Relaxed structures from a DFT study of interstitial H near the interface of Si3N4 on the polar faces of GaN

They can include metastable forms and reference structures, such as a clean host or a free molecule. Learned potentials proposed many of the starting structures, and made any amorphous part.

A periodic cell (Ga150H43N292Si100, charge -1), relaxed in HSE06:
585
Lattice="11.0371 11.4701 0 -11.9201 11.4701 0 -0.2932 -0.2245 23.9293" pbc="T T T"
H -4.241 10.307 0.028
N -1.754 12.701 0.448
N 0.034 6.631 0.541
N 9.73 12.713 0.461
N -0.408 18.099 0.543
N -2.29 4.408 0.686
N 4.322 11.082 0.749
N -2.732 15.874 0.689
N 0.774 3.571 0.841
N 2.171 8.858 0.832
N -0.937 9.636 0.791
N -7.164 11.089 0.783
N -4.918 13.436 0.825
N 6.564 13.437 0.818
N -8.066 14.187 0.845
N 3.403 14.185 0.831
N 0.324 15.036 0.835
N -5.781 16.453 0.763
N 5.697 16.451 0.759
N 1.731 20.329 0.839
N -1.374 21.109 0.787
N 3.063 5.778 0.89
N -3.169 7.358 0.93
N -6.208 8.078 0.901
N 5.273 8.079 0.891
N -10.226 11.907 0.869
N 1.25 11.901 0.863
N 2.619 17.247 0.889
N -3.608 18.83 0.924
N -4.057 10.403 1.014
N 7.433 10.4 0.983
Ga -2.243 10.973 1.319
Ga 9.238 10.976 1.314
Ga -3.172 13.972 1.254
Ga 8.309 13.971 1.254
Ga -1.78 19.312 1.346
Ga 0.411 1.686 1.366
Ga -0.522 4.876 1.414
Ga 4.762 6.265 1.413
Ga 1.785 7.031 1.364
Ga -1.339 7.839 1.351
Ga 0.845 10.181 1.39
Ga 6.101 11.731 1.421
Ga 2.95 12.365 1.431
Ga -0.032 13.152 1.359
Ga -6.218 14.648 1.413
Ga 5.255 14.641 1.401
Ga -0.964 16.347 1.413
Ga 4.319 17.729 1.414
Ga 1.342 18.5 1.365
Ga 0.404 21.655 1.392
Ga 2.591 4.083 1.47
Ga -3.628 5.561 1.456
Ga 7.008 8.622 1.548
Ga -7.557 9.338 1.495
Ga 3.926 9.342 1.477
Ga -5.384 11.742 1.457
Ga -8.534 12.374 1.456
Ga 2.145 15.55 1.461
Ga -4.067 17.036 1.454
Ga -4.474 8.615 1.564
N 0.36 1.744 3.345
N -2.676 2.507 3.274
N -0.508 4.833 3.338
N -1.371 7.846 3.315
N -2.256 10.938 3.301
N 9.225 10.939 3.298
N -0.084 13.212 3.338
N -3.118 13.976 3.275
N -0.95 16.304 3.337
N -1.811 19.318 3.312
N 2.574 4.001 3.413
N -3.6 5.55 3.379
N 4.821 6.318 3.386
N 1.693 7.09 3.352
N -7.566 9.364 3.416
N 3.913 9.364 3.402
N 0.816 10.121 3.364
N -5.383 11.665 3.41
N 6.098 11.662 3.385
N -8.439 12.418 3.409
N 3.041 12.416 3.392
N -6.261 14.733 3.374
N 5.215 14.731 3.365
N 2.131 15.469 3.406
N -4.041 17.022 3.378
N 4.378 17.787 3.387
N 1.252 18.561 3.354
N 0.376 21.594 3.367
N -4.473 8.613 3.468
N 7.007 8.615 3.456
Ga 6.574 13.462 3.945
Ga 0.806 3.511 4
Ga -2.265 4.269 3.982
Ga 3.028 5.808 3.977
Ga -0.05 6.601 4.017
Ga -3.125 7.333 4.019
Ga 2.127 8.862 4.016
Ga -0.946 9.646 3.977
Ga -4.019 10.427 4.011
Ga 7.46 10.428 4.001
Ga 4.351 11.157 4.044
Ga -10.234 11.922 3.986
Ga 1.248 11.922 3.975
Ga -1.825 12.707 3.993
Ga 9.653 12.708 3.992
Ga -4.903 13.467 3.959
Ga -8.014 14.205 4.031
Ga 3.463 14.201 4.02
Ga 0.363 14.98 3.995
Ga -2.705 15.74 3.98
Ga -5.813 16.502 4.02
Ga 5.664 16.498 4.019
Ga 2.585 17.275 3.976
Ga -0.492 18.072 4.015
Ga -3.566 18.808 4.013
Ga 1.683 20.331 4.023
Ga -1.388 21.118 3.976
Ga -6.247 8.082 4.06
Ga 5.234 8.086 4.05
Ga -7.131 11.157 4.061
N -2.263 4.274 5.935
N 3.023 5.804 5.945
N -0.951 9.645 5.937
N -4.911 13.456 5.933
N 6.566 13.455 5.923
N -2.704 15.745 5.933
N 2.581 17.274 5.945
N -1.391 21.117 5.937
N -1.385 1.222 5.957
N 0.809 3.51 5.957
N -0.066 6.581 5.964
N -3.135 7.342 5.961
N -6.251 8.094 5.994
N 5.228 8.095 5.986
N -9.348 8.874 5.972
N 2.132 8.873 5.966
N -4.023 10.412 5.964
N 7.455 10.413 5.955
N -7.134 11.157 6.004
N 4.345 11.158 5.991
N -10.231 11.926 5.962
N 1.248 11.926 5.953
N -1.827 12.692 5.958
N -8.017 14.211 5.981
N 3.461 14.211 5.972
N 0.368 14.98 5.952
N -5.803 16.502 5.962
N 5.675 16.501 5.961
N -0.507 18.052 5.963
N -3.576 18.814 5.956
Ga 0.38 1.73 6.624
Ga -2.717 2.49 6.583
Ga 2.577 4.023 6.598
Ga -0.5 4.787 6.593
Ga -3.595 5.55 6.566
Ga 4.784 6.3 6.596
Ga 1.713 7.084 6.591
Ga -1.376 7.876 6.603
Ga -4.474 8.623 6.58
Ga 7.004 8.625 6.574
Ga -7.584 9.369 6.616
Ga 3.896 9.37 6.606
Ga -10.67 10.15 6.621
Ga 0.81 10.15 6.614
Ga -2.262 10.91 6.613
Ga 9.215 10.91 6.61
Ga -5.359 11.678 6.601
Ga 6.119 11.678 6.594
Ga -8.474 12.434 6.624
Ga 3.006 12.433 6.614
Ga -0.06 13.2 6.619
Ga -3.156 13.963 6.586
Ga -6.245 14.713 6.592
Ga 5.232 14.711 6.587
Ga 2.136 15.492 6.595
Ga -0.94 16.258 6.59
Ga -4.035 17.023 6.563
Ga 4.342 17.767 6.599
Ga 1.271 18.554 6.593
Ga -1.817 19.347 6.601
N -2.722 2.494 8.537
N -0.49 4.788 8.545
N -3.601 5.562 8.504
N -6.692 6.287 8.547
N 4.786 6.286 8.543
N 1.713 7.086 8.534
N -4.484 8.625 8.525
N 6.994 8.627 8.518
N 3.889 9.355 8.545
N -3.163 13.967 8.539
N -6.255 14.705 8.543
N 5.223 14.706 8.539
N -0.93 16.26 8.542
N -4.041 17.034 8.499
N 1.274 18.558 8.536
N 0.385 1.725 8.598
N 2.575 4.016 8.557
N -1.373 7.902 8.553
N -7.589 9.355 8.555
N -10.666 10.146 8.592
N 0.812 10.145 8.585
N -2.267 10.907 8.573
N 9.211 10.907 8.572
N -5.373 11.663 8.564
N 6.104 11.664 8.557
N -8.476 12.434 8.579
N 3.002 12.435 8.57
N -0.056 13.198 8.591
N 2.134 15.489 8.554
N -1.813 19.374 8.551
Ga -2.277 4.296 9.132
Ga -0.057 6.598 9.141
Ga -3.147 7.351 9.125
Ga -6.247 8.08 9.144
Ga 5.23 8.081 9.138
Ga -2.716 15.771 9.13
Ga -0.497 18.07 9.14
Ga -3.589 18.824 9.12
Ga -1.397 1.225 9.198
Ga 0.831 3.512 9.241
Ga -5.354 5.014 9.159
Ga 3.01 5.798 9.198
Ga -9.349 8.858 9.226
Ga 2.131 8.857 9.219
Ga -4.038 10.395 9.193
Ga 7.439 10.396 9.191
Ga -7.161 11.139 9.18
Ga 4.316 11.139 9.173
Ga -1.836 12.697 9.194
Ga -4.929 13.448 9.19
Ga 6.548 13.449 9.186
Ga -8.025 14.219 9.216
Ga 3.453 14.218 9.212
Ga 0.39 14.984 9.238
Ga -5.793 16.486 9.156
Ga 2.569 17.269 9.2
Ga -0.935 9.676 9.286
Ga -10.216 11.909 9.283
Ga 1.262 11.909 9.274
Ga -1.378 21.149 9.288
N -3.139 7.37 11.04
N -3.58 18.844 11.032
N -1.422 1.236 11.139
N -2.284 4.333 11.056
N -5.342 4.98 11.11
N 2.998 5.798 11.142
N -0.066 6.628 11.059
N -6.237 8.043 11.081
N 5.239 8.041 11.072
N -7.201 11.088 11.116
N 4.272 11.087 11.106
N -1.862 12.711 11.134
N -2.723 15.809 11.053
N -5.78 16.449 11.105
N 2.559 17.273 11.145
N -0.504 18.102 11.059
N 0.824 3.523 11.236
N -9.338 8.832 11.184
N 2.139 8.828 11.175
N -4.053 10.39 11.164
N 7.421 10.392 11.16
N 1.266 11.89 11.248
N -4.93 13.429 11.158
N 6.546 13.433 11.152
N -8.027 14.224 11.171
N 3.449 14.225 11.166
N 0.382 14.998 11.233
N -0.931 9.736 11.319
N -10.207 11.892 11.261
N -1.372 21.211 11.32
Ga -2.711 2.557 11.707
Ga -0.522 4.861 11.657
Ga -3.611 5.615 11.721
Ga -6.685 6.247 11.71
Ga 4.792 6.244 11.701
Ga -1.393 7.89 11.738
Ga -4.484 8.58 11.71
Ga 6.991 8.581 11.703
Ga 3.925 9.277 11.75
Ga -5.447 11.625 11.722
Ga 6.025 11.63 11.714
Ga -3.149 14.034 11.701
Ga -0.963 16.337 11.658
Ga -4.052 17.092 11.718
Ga -1.834 19.363 11.733
Ga 0.348 1.706 11.848
Ga 1.668 7.048 11.817
Ga -7.552 9.277 11.754
Ga -0.091 13.179 11.842
Ga -6.257 14.684 11.777
Ga 5.217 14.683 11.779
Ga 1.228 18.521 11.824
Ga 2.599 4.048 11.925
Ga -2.355 10.999 11.867
Ga 9.117 10.995 11.878
Ga -8.435 12.429 11.861
Ga 3.037 12.427 11.856
Ga 2.158 15.52 11.922
Ga -10.556 10.102 12.02
Ga 0.924 10.101 12.008
H 0.215 1.509 13.391
H -8.188 12.576 13.444
H 3.241 12.575 13.434
H -0.227 12.985 13.385
N 5.65 11.506 13.541
N -2.537 2.934 13.56
N -0.687 5.184 13.589
N -3.399 5.758 13.636
N -6.47 6.092 13.604
N 5.004 6.079 13.591
N -1.493 7.8 13.633
N -4.502 8.263 13.598
N 6.97 8.256 13.584
N -5.817 11.477 13.556
N -2.977 14.42 13.552
N -1.128 16.67 13.591
N -3.838 17.239 13.63
N -1.934 19.283 13.624
N 1.387 7.123 13.736
N -7.429 8.674 13.746
N 4.045 8.666 13.734
N 0.947 18.604 13.745
N 2.939 4.264 13.802
N 2.492 15.754 13.797
N -2.899 11.469 13.94
N -6.352 14.59 13.871
N 5.119 14.6 13.876
H -0.023 4.52 14.014
N -9.926 9.815 13.975
N 1.551 9.807 13.958
N 8.566 11.449 13.951
H -0.463 16.007 14.016
Si -2.327 4.556 14.085
H -7.221 9.606 14.132
H 4.26 9.591 14.133
H -5.384 14.845 14.094
H 6.087 14.855 14.097
Si -2.768 16.042 14.082
Si -3.086 7.399 14.156
Si -5.993 7.599 14.199
Si 5.481 7.588 14.187
Si -3.527 18.883 14.152
Si -0.228 6.821 14.268
Si -0.672 18.311 14.274
Si -7.379 16.105 14.359
Si 4.093 16.114 14.364
H 0.45 2.637 14.478
Si 2.371 8.329 14.482
H -2.16 10.976 14.492
H 9.296 10.95 14.509
H 0.004 14.123 14.469
Si 1.931 19.809 14.491
Si -4.522 11.18 14.628
Si 6.928 11.169 14.626
Si -6.32 12.801 14.592
Si 5.16 12.811 14.598
Si -3.084 13.187 14.718
Si 8.389 13.168 14.728
N 0.549 3.39 15.16
N 0.101 14.871 15.157
Si 2.171 3.898 15.277
Si -10.597 10.586 15.281
Si 0.889 10.594 15.255
N -4.663 12.843 15.289
N 6.809 12.836 15.293
Si 1.719 15.391 15.272
N -10.414 12.263 15.535
N 1.07 12.272 15.511
N -2.271 4.315 15.75
N -0.815 10.646 15.677
N -2.72 15.795 15.747
N -1.257 22.099 15.704
N -8.558 14.196 15.848
N 2.902 14.225 15.847
N -3.458 19.337 15.848
N -1.381 1.825 15.919
N -5.792 7.646 15.908
N 5.673 7.606 15.888
N -3.017 7.842 15.862
N 6.472 10.126 15.863
N -4.891 10.17 15.93
N -7.265 11.928 15.908
N 4.189 11.948 15.891
N -1.822 13.307 15.912
N -0.398 6.767 16.016
N -0.846 18.271 16.022
N -7.229 16.287 16.088
N 4.238 16.31 16.09
Si -0.866 3.445 16.18
N -8.676 8.043 16.176
N 2.79 8.023 16.165
Si -1.312 14.932 16.178
Si -0.119 0.783 16.318
Si -0.546 12.271 16.285
Si -8.909 12.638 16.291
Si 2.57 12.659 16.276
H -2.433 5.099 16.366
N 1.944 5.238 16.41
Si -4.445 8.581 16.441
Si 7.008 8.572 16.42
H -2.882 16.581 16.361
N 1.489 16.735 16.399
Si -1.678 7.568 16.903
Si -7.107 7.928 16.906
Si 4.373 7.922 16.896
N -10.204 10.013 16.916
N 1.275 10.015 16.888
Si -6.208 10.862 16.925
Si 5.244 10.865 16.914
Si -2.133 19.073 16.918
Si -7.393 14.799 16.983
Si 4.068 14.819 16.985
H -5.509 13.512 17.067
H 5.944 13.526 17.063
Si 3.44 5.386 17.211
Si 0.487 5.733 17.16
Si 2.981 16.872 17.206
Si 0.035 17.23 17.159
Si -0.373 10.191 17.295
Si -0.827 21.654 17.331
H 8.386 10.593 17.388
N -7.236 9.576 17.53
N 4.215 9.569 17.511
N -0.413 4.193 17.624
Si 2.499 9.149 17.589
Si -8.974 9.159 17.614
N -0.858 15.686 17.616
N -6.237 13.815 17.718
N 5.224 13.845 17.715
H -5.106 17.465 17.833
H -4.665 6.033 17.854
N -1.182 8.905 17.936
N -9.33 12.816 17.939
N 2.14 12.835 17.924
N -0.147 0.299 18.039
N -0.594 11.777 18.002
N -1.602 20.366 17.998
N -2.078 6.417 18.095
N 4.056 6.694 18.1
N 7.04 8.679 18.113
N 6.326 11.583 18.133
N -2.521 17.901 18.093
N 3.613 18.17 18.106
N 3.5 3.992 18.205
N -4.397 8.763 18.154
N -5.075 11.585 18.178
N 3.033 15.481 18.205
H -9.899 12.086 18.34
H 1.623 12.082 18.349
N 0.602 6.734 18.586
Si 7.539 10.367 18.614
N 0.168 18.211 18.597
H -3.188 13.618 18.702
H 8.32 13.575 18.736
Si -3.545 5.971 18.807
Si -3.998 17.473 18.797
Si -4.109 10.355 18.88
Si -9.235 14.19 18.949
Si 2.214 14.205 18.943
Si -1.405 3.861 19.073
Si 5.454 12.718 19.12
N -2.267 13.679 19.125
Si -1.858 15.364 19.059
N -1.806 2.18 19.178
Si -6.016 12.749 19.158
N -3.113 4.407 19.348
N 2.095 8.839 19.325
N -3.556 15.906 19.349
Si -0.907 6.497 19.378
N -9.359 8.841 19.351
Si -1.556 12.152 19.422
Si -1.355 17.99 19.378
Si -1.093 0.644 19.489
N -2.499 10.666 19.5
Si -1.364 9.29 19.639
Si -4.97 8.114 19.719
Si 6.517 8.168 19.688
N 9.034 10.646 19.7
Si -1.784 20.772 19.715
Si 4.295 6.306 19.825
Si 3.835 17.739 19.825
Si 1.606 7.261 19.933
N 4.509 11.423 19.936
Si 1.165 18.728 19.948
N 1.326 3.027 19.987
N -6.922 11.395 19.967
N 0.83 14.498 19.962
N -0.536 4.966 20.084
N -8.076 13.753 20.115
N -0.991 16.453 20.081
N 6.676 9.814 20.203
N 3.326 13.784 20.153
N -6.486 16.381 20.182
N 4.988 16.369 20.176
N -4.424 18.347 20.24
N 2.574 5.865 20.272
N -3.973 6.851 20.252
N -1.576 7.764 20.315
N -6.575 7.918 20.274
N 4.911 7.944 20.26
N -4.828 9.742 20.321
N 5.936 13.936 20.342
N 2.127 17.323 20.277
N -2.002 19.23 20.348
Si -4.366 4.015 20.434
N -5.509 13.956 20.363
Si -4.802 15.527 20.439
N -9.755 11.786 20.52
N 1.688 11.787 20.5
Si 1.146 4.66 20.618
N -0.022 9.883 20.588
Si -9.732 10.057 20.602
Si 1.731 10.059 20.572
Si 0.677 16.125 20.614
Si 4.83 9.778 20.741
Si 4.449 14.829 20.749
N -0.419 21.331 20.673
Si -6.678 9.732 20.811
Si -8.124 12.2 20.808
Si 3.318 12.209 20.799
Si -7.012 14.84 20.756
Si 1.161 1.599 21.076
H -0.379 10.697 21.101
N -0.931 12.4 21.141
Si 0.687 13.07 21.05
N -0.443 0.937 21.188
H -0.779 22.145 21.184
Si -2.778 7.364 21.468
N 0.698 7.359 21.549
H 0.155 8.22 21.497
Si -3.24 18.849 21.463
H -0.252 19.693 21.527
N 3.159 9.893 21.645
N 0.275 18.82 21.569
N -8.311 9.88 21.686
Si 7.305 10.126 21.8
Si -4.2 10.084 21.917
N -4.104 4.281 22.172
N -3.541 11.741 22.157
N 7.953 11.775 22.166
N -4.552 15.771 22.18
N 0.789 4.833 22.328
N -3.264 8.734 22.325
N 8.188 8.755 22.302
N 5.569 10.18 22.34
N 0.329 16.293 22.325
N -1.928 6.021 22.363
N -5.926 10.143 22.41
N -7.392 15.102 22.416
N 4.088 15.1 22.415
N -2.379 17.494 22.372
Si -1.65 1.262 22.512
N -1.337 3.038 22.538
H -4.347 12.281 22.487
N -7.823 12.408 22.484
N 3.631 12.406 22.473
Si -2.108 12.724 22.504
N 1.233 13.769 22.536
N -1.798 14.497 22.53
N 1.704 2.31 22.555
H -5.965 6.111 22.562
H 5.494 6.12 22.568
Si -0.162 6.232 22.641
H 7.164 12.272 22.59
Si -0.613 17.7 22.64
Si -2.499 4.389 22.837
Si -2.947 15.867 22.84
Si 4.085 10.821 22.915
Si -6.126 16.193 22.939
Si 5.357 16.181 22.934
Si 0.396 3.356 23.048
Si -7.404 10.827 22.961
Si 2.991 13.874 23.035
Si -0.062 14.817 23.042
Si -8.474 13.876 23.053
H 1.931 8.636 23.741
H -1.302 9.394 23.702
H 1.493 20.104 23.748
H -1.741 20.869 23.697
H -6.46 7.909 23.813
H 5.023 7.905 23.802
H -3.951 18.765 23.843
H -3.511 7.294 23.851
H 7.018 10.055 23.916
